Computed values

[Co(CN)(H2O)5]⁺(aq), octahedral, quartet, ligand bound by 1 C; ligand, in any protonation state: cyanide
functional: B3LYP-D4/C-PCM with 12 explicit outer waters
average distance between Co and the ligand's coordinating C: 2.094 Å
average Co–O distance to the coordinated water molecules: 2.168 Å
number of H-bonds donated to outer-shell waters: 10
number of hydrogen bonds accepted from outer-sphere water molecules: 6